Simulation summary

| formula | space group | system | method | remark | result |
|---|---|---|---|---|---|
| H-terminated Ge(111) (one H per surface Ge atom) | - | etch step (*Ge)GeBr3 → *GeBr + GeBr2(g) (GeBr2 leaving), 1.25 nm² slab model | r2SCAN+rVV10 | its k-points omit Γ, so the gap may be too wide | lowest unoccupied level of the slab (after the step, with any gaseous product gone, relative to vacuum) -3.49 eV |
| amorphous In-Ga oxide (In:Ga = 2:1) | - | O atom (bonded to 2 In and 1 Ga; 2.02 Å from the defect) at interstitial H (charge +1; as a hydroxyl; nearest metals Ga at 2.6 Å, In at 2.7 Å, In at 2.8 Å, In at 2.8 Å and Ga at 3.1 Å) | LAK on r2SCAN geometries | such values missed their lab check; a learned potential made the glass | quadrupole coupling C_Q of ¹⁷O 3.69 MHz |
| HfO2 | Pca21 | Mg on Hf's site next to Ta on Hf's site, in its lowest form at each charge | DD-r2SCAN | not checked against measurements | relaxation volume (charge -1, Fermi level at the valence band top) -1.9 Å³; relaxation volume (charge -1, Fermi level at the conduction band bottom) -3.7 Å³; slope of the formation energy with tensile biaxial strain in the (001) plane (charge -1, Fermi level at the valence band top) 60 meV/%; slope of the formation energy with tensile strain under uniaxial stress along [100] (charge -1, Fermi level at the valence band top) 32 meV/% |
| clean 4H-SiC(112̄0) | - | etch step SOCl2(g) → 2 Cl (each on 1 Si) + SO (on 1 C and 1 Si) (SOCl2 breaking its S-Cl bond), A = 1.07 nm² per surface cell | r2SCAN+rVV10 | not checked against measurements; no saddle was found | activation barrier (from the start of the path) 0.00 eV |
| γ-InSe (R3m) with 3.12 % of the Se atoms substituted by Cl, i.e. 5.3×10²⁰ Cl per cm³ | - | bulk layered host, neutral dopant superlattice, site next to 3 In on the +z side of its layer, pristine r2SCAN+rVV10 lattice constants, without spin-orbit coupling | r2SCAN on r2SCAN+rVV10 geometries | the same calculation in HSE06 missed its lab check | calculated change in the band gap (undoped host with as many electrons in jellium) -0.005 eV |
| gas-phase reaction of PtF₆ with (CH₃)₂NNH₂ to form Pt(CH₃N(CH₃)NH)F₅ by proton transfer and HF elimination | - | - | ωB97M-V//ωB97X-D3(BJ) | this method missed its lab check on transition metals' reaction enthalpies; strong spin-orbit coupling is left out | reaction enthalpy at 298 K -453.8 kJ/mol; Gibbs energy of reaction at 100 °C and 1 bar -449.3 kJ/mol; Gibbs energy of reaction at 200 °C and 1 bar -447.6 kJ/mol; Gibbs energy of reaction at 300 °C and 1 bar -445.9 kJ/mol; Gibbs energy of reaction at 400 °C and 1 bar -444.3 kJ/mol |
| parallel bilayer of H-WTe2 on SnS2 with its upper layer shifted 7/12 of the cell's long diagonal from AbC CaC stacking | - | sites lettered from the bottom, anions in capitals, strained to a common lattice, AbC AbA is at 1/3 | r2SCAN+rVV10 | not checked against measurements; rough, as the gap is nearly or fully closed | energy relative to AbC AbA stacking -0.66 meV per unit cell; interlayer spacing between the facing atomic planes 3.355 Å; electrostatic potential step (vacuum above minus below) 197.5 mV |
| planar-constrained hexagonal h-AlN with 4.17% of the cations replaced by Ca and 4.17% by Sn | - | relaxed lattice parameters and positions (zero stress), one Al₄₄Ca₂Sn₂N₄₈ SQS, no configurational averaging | HSE06 on r2SCAN+rVV10 geometries | this method missed its lab check | calculated band gap (counting any defect levels) 3.84 eV |